Simulation summary

According to r2SCAN meta-GGA, a (051) slab of Fe3Al2 (space group Pmmm, orthorhombic) has a specific surface energy of 1.84 J/m2.